According to optB88-vdW//rev-vdW-DF2, C₂H₆* → 2 CH₃* on Si-terminated NiSi₂(111) (remark: the same calculation in rev-vdW-DF2 missed its lab check) has an activation energy (E_a) relative to the adsorbed reactant state of 2.18 eV and an energy of the activated complex relative to the reactant in the gas phase of 1.92 eV.
According to r²SCAN+rVV10//rev-vdW-DF2, H atom transfer from adsorbed CHNH₂ to the Al-terminated RuAl(100) surface, leaving CHNH* (remark: the same calculation in rev-vdW-DF2 missed its lab check) has an activation energy (E_a) relative to the adsorbed reactant state of 1.12 eV.
At the rev-vdW-DF2 level, breakdown of Mo(CH₂CHCH₂)(CO) already adsorbed on molybdenum (111) into Mo(CO)* and CH₂CHCH₂* (remark: this method missed its lab check; the saddle has no imaginary mode on a rigid slab; DFT didn't follow the whole path) shows an activation energy (E_a) relative to the adsorbed reactant state of 0.67 eV.
According to rev-vdW-DF2, the reaction SiOH* → OH* + Si* on Mo/Si-terminated tetragonal MoSi2(110) (remark: this method missed its lab check; the barrier may be too low, as DFT didn't follow the whole path) has an activation energy (E_a) relative to the adsorbed reactant state of 0.76 eV.
According to r²SCAN+rVV10//rev-vdW-DF2, SiH₂F* → SiH₂* + F* on the Si-terminated tetragonal WSi₂(112) surface (remark: the same calculation in rev-vdW-DF2 missed its lab check) has an activation energy (E_a) relative to the adsorbed reactant state of 0.77 eV.
At the RPBE//rev-vdW-DF2 level, CH₂C(NH)NH₂(a) → CH₂C(N)NH₂(a) + H(a) on NiSi(111)-Ni/Si shows an activation energy (E_a) relative to the adsorbed reactant state of 1.15 eV.
At the optB88-vdW//rev-vdW-DF2 level, the reaction MoNCl2* → MoCl2* + N* on Mo/N-terminated β-Mo2N(001) (remark: the same calculation in rev-vdW-DF2 missed its lab check; the saddle has no imaginary mode on a rigid slab; an earlier saddle may be higher) shows an activation energy (E_a) relative to the adsorbed reactant state of 1.21 eV.
At the r²SCAN+rVV10//rev-vdW-DF2 level, the reaction CH3CHCHC* → CH2CHCHC* + H* on Al/Ni-terminated NiAl(110) (remark: the same calculation in rev-vdW-DF2 missed its lab check) shows an activation energy (E_a) relative to the adsorbed reactant state of 1.00 eV.